Simulation summary

Formula, Case, Functional, Remark, "EB(Hf 4f7/2) (adsorbate-free surface E_vac = 0, calibrated to one experimental line) [eV]"
bare monoclinic HfO2(-111), "surface Hf atom (bonded to 6 O, and to Cl of the adsorbate; 0.9 Å below the adsorbate-free surface's top heavy atom; one of 3 alike) beside intact adsorbed Si2Cl6, coverage 0.76 per nm²", r2SCAN ΔSCF on r2SCAN+rVV10 geometries, "its lab check passed, but had no case like this; its calibration, in a metal, may not carry over; at best metastable, as a reacted form is lower; less sure for a transition metal in a compound", 21.76